DFT results

formula	symmetry	case	theory	remark	result
rhombohedral As2BGa	#160	at a pressure of 7.5 GPa	MACE-MPA-0 (machine-learned potential)	without LO-TO splitting	top optical phonon 431 cm⁻¹
ZnH2CdO2Cl2	P3m1	-	r2SCAN	-	volume 14.0 Å³ per atom
orthorhombic C3HfNb2	#71	-	PET-MAD-S 1.6 (machine-learned potential)	-	lowest optical phonon at the zone centre (negative if imaginary) 142.7 cm⁻¹
rhombohedral ordered Cd0.2Zn0.8Se	#160	ε_biax = -2.25% in the (0001) plane	Stillinger-Weber (force field)	without LO-TO splitting	top optical phonon 338 cm⁻¹
tetragonal AlHf4Pb	#97	-	MACE-MPA-0 (machine-learned potential)	-	energy of formation -0.10 eV per atom
tetragonal Ag2InZn	#119	-	r2SCAN	-	resistivity times mean free path, ρλ (in the basal plane) 10.66 10⁻¹⁶ Ω m²; resistivity times mean free path, ρλ (along c) 12.27 10⁻¹⁶ Ω m²
monoclinic Ge2TaW	#6	-	PET-OMat-S (machine-learned potential)	-	energy of formation 0.17 eV per atom
orthorhombic Cl2H5N	#44	at a pressure of 2 GPa	LDA	-	lowest optical phonon at the zone centre (negative if imaginary) 107.9 cm⁻¹
monoclinic ordered ZnSe0.6S0.2Te0.2	#8	ε_biax = +2% in the (001) plane	LDA	-	energy relative to the unstrained cell 4.936 meV/atom; mean in-plane stress, positive in tension 1.759 GPa
CsCl-type LuHg	Pm-3m	-	PBEsol	without LO-TO splitting	top optical phonon 87 cm⁻¹
monoclinic ordered Ba2Si0.5Ge0.5S2Se2	#6	uniaxial [010] strain of -0.75%	r2SCAN	-	volume 29.3 Å³ per atom
cubic magnesium fluorotitanate	#225	-	HLE17	doubtful	mean electron mass 8.57 electron masses
tetragonal AgIr7	#123	ε_biax = -0.5% in the (110) plane	HSE12s+SOC	-	calculated band gap 0.00 eV
tetragonal Co5Rh	#123	-	r2SCAN+rVV10	-	net moment 1.71 μB per atom
SrSnTe2	R-3m	-	PET-MAD-S 1.6 (machine-learned potential)	-	elastic constant C44 33.98 GPa; Poisson's ratio (Hill average) 0.246; longitudinal speed of sound in a polycrystal 3.526 km/s; transverse speed of sound in a polycrystal 2.047 km/s; elastic Debye temperature 206.4 K
zinc blende Si0.5Ge0.5	-	-	TM	-	volume 21.0 Å³ per atom
Mg2Zn3S3Se2	R3m	on the lattice of Cd2Zn3S3Se2	r2SCAN	-	calculated band gap 2.01 eV
monoclinic potassium aurate(III)	#12	-	HSE06	doubtful: two programs disagree under PBEsol	refractive index at 193 nm 1.918
monoclinic ordered Cd0.5Hg0.5Se0.25S0.5Te0.25	#6	uniaxial [010] strain of -1%	PBEsol	-	lowest optical phonon at the zone centre (negative if imaginary) 16.08 cm⁻¹
Ge8SiC	Imm2	-2.4% biaxial strain in the (001) plane	HSE06	-	calculated band gap 0.00 eV
orthorhombic AsGa2O8Ta	#65	ε_biax = -3.6% in the (010) plane	PBEsol	-	calculated band gap 1.64 eV
tetragonal ordered BaS0.5Te0.5	#123	-	HSE06	-	calculated smallest direct gap 2.532 eV
hexagonal AlMg2	#194	-	PBEsol	-	resistivity times mean free path, ρλ (along c) 7.832 10⁻¹⁶ Ω m²
Sr2CaO3	P-3m1	-1% biaxial strain in the (0001) plane	M06	-	calculated band gap 5.59 eV